Calculated properties

thermal (non-plasma) ALD of MoSi2 on the Mo/Si-terminated tetragonal MoSi2(110) surface, MoF5 first, then SiH3CH3, doses: 10 Pa for 2 s then 100 Pa for 10 s, with 5 s purges; a mean-field microkinetic model on optB88-vdW//rev-vdW-DF2 (worse than guessing on published processes) (remark: this model missed its lab check; growth from the precursor alone may be false; saturation is unsure, as dense layers rebuild the surface; no growth of MoSi2, with solid C favoured; that may be false, as this functional puts deposition too far uphill; the outcome rests on a by-product's vapour pressure, which is very unsure); net Mo growth per cycle at 200 °C 0.00 atoms/nm²; net Si growth per cycle at 200 °C 0.00 atoms/nm²
Mo thermal ALD on Mo(110) (precursor: Mo(C5H5)2H2, reactant: O3), doses: 10 Pa for 2 s then 100 Pa for 10 s, with 5 s purges; a mean-field microkinetic model on RPBE//rev-vdW-DF2 (worse than guessing on published processes) (remark: this model missed its lab check; the growth of metal is probably false, as such processes give oxides; the precursor already loosens a ligand as it lands; the model has no sink for the precursor's carbon, so any that stays limits growth; saturation is unsure, as dense layers rebuild the surface; no growth of Mo, with solid Mo4O11 favoured; that may be false, as this functional puts deposition too far uphill); net Mo growth per cycle at 100 °C 0.00 atoms/nm²